Simulation summary

compound & system & functional & remark & result \\
\hline
ZrO2:Ba (Pca2₁, 3.12% cation-site substitution, 1.56% of O sites vacant for charge balance) & (111) thin film, in-plane biaxial strain -2%, one Zr31BaO63 quasirandom supercell, homogeneous ferroelectric switching along the polar/spacer layer-exchange path & HSE06 on r²SCAN+rVV10 geometries & - & calculated band gap (at the transition state) 5.29 eV \\
a-InGaZnO4 (low density, 5.24 g/cc) & O atom (bonded to 2 Ga and 1 Zn at 1.83 to 2.01 Å), pristine, quenched model 7 & r²SCAN with semicore states & such values missed their lab check; a learned potential made the glass & quadrupole coupling C_Q of ¹⁷O 5.07 MHz \\
silicon (111) surface with one Si–H bond per top-layer atom & reaction Si-H* + SiCl4 → Si-SiCl3* + HCl (ligand exchange on a hydrogen-ended surface), slab area 1.15 nm² per cell & r²SCAN+rVV10 & - & zero-point correction to the activation barrier (from the adsorbed state) -0.09 eV; zero-point correction to the transition-state energy (relative to the separated reactants) -0.08 eV; zero-point correction to the adsorption energy before reaction 0.01 eV; zero-point correction to the reaction energy (from the separated reactants to the separated products) -0.05 eV \\
non-crystalline In-Zn oxide of metal composition In:Zn = 5:1 & O atom (bonded to 4 In; 2.59 Å from the defect) at interstitial H (charge -1; as H on metal; nearest metals In at 1.8 Å, In at 2.6 Å, In at 2.7 Å, In at 3.0 Å and In at 3.1 Å) & LAK on r²SCAN geometries & such values missed their lab check; a learned potential made the glass; usually not the lowest form at this charge & quadrupole coupling C_Q of ¹⁷O -2.34 MHz \\